Simulation summary

[HSE] beta-Si3N4 (#176), hafnium–magnesium defect pair (Hf_Si–Mg_Si), in its lowest form at each charge (remark: its two charges lie on unlike sites or axes; not checked against measurements): acceptor ionization energy (0/-) = 0.83 eV, pressure derivative of the (0/-1) level position above the valence-band maximum = 10 meV/GPa, d[EC − ε(0/-1)]/dP = 4 meV/GPa
[DD-RSH-CAM] MgZn7Se8 (#216), barium dopant on a magnesium site, an ordered alloy (remark: a charge may not be stable): (2+/+) double donor level above the valence band = 0.13 eV, (2+/+) double donor level below the conduction band = 3.07 eV
[r²SCAN with HSE06 band edges] bixbyite La2O3, sulfur dopant on an oxygen site (remark: r2SCAN misplaces the host's 4f levels; an unsure finite-size correction; the host's gap may be too narrow): (6+/2+) transition level above the valence band = 1.22 eV, (6+/2+) transition level below the conduction band = 3.71 eV
[G0W0@r²SCAN + r²SCAN+rVV10 relaxation energies] GaAlSb2 (#115), germanium dopant on a gallium site, an ordered alloy (remark: not converged with the cell's size; spin-orbit coupling matters here, and is left out; not checked against measurements): (+/0) donor level above the valence band = 1.10 eV
[HSE] wurtzite GaN (#186), manganese–beryllium defect pair (Mn_Ga–Be_i), in its lowest form at each charge (remark: the pair may not be bound; not checked against measurements): (3+/2+) triple donor level above the valence band = 0.06 eV, pressure derivative of the (+3/+2) level position above the valence-band maximum = 1 meV/GPa, d[EC − ε(+3/+2)]/dP = 37 meV/GPa
[r²SCAN] alpha-quartz SiO2, germanium–vacancy defect pair (Ge_Si–V_O), net spin 0 μB at charge 0 and 1 μB at charge -1 (remark: the same atoms are lower as another defect; this method missed its lab check): acceptor ionization energy (0/-) = 5.91 eV, (0/-) acceptor level below the conduction band = 0.70 eV
[HSE] HfSiO4 (#141), silicon–vacancy defect pair (Si_Hf–V_O), in its lowest form at each charge (remark: its two charges lie on unlike sites or axes; not checked against measurements): (2+/0) transition level above the valence band = 3.79 eV, pressure derivative of the (+2/0) level position above the valence-band maximum = 6 meV/GPa, d[EC − ε(+2/0)]/dP = 19 meV/GPa
[G0W0@r²SCAN + r²SCAN relaxation energies] MgZn3Se4 (P-43m), P on Se's site, an ordered alloy (remark: a charge may not be stable; may be too deep; the host's gap may be too narrow; not converged with the cell's size; not checked against measurements): (2+/+) double donor level above the valence band = -0.01 eV